Computed values

When triclinic Hg9Al2Ge4F24(001) surface (P-1) is calculated with r²SCAN+D4, the electron work function is 4.72 eV.
We ran the Bethe-Salpeter equation for an X-ray absorption spectrum (on r²SCAN's bands) on triclinic SiPF7 (P1) and found that its BSE absorption cross-section at the first P K-edge peak is 1.25 Mb.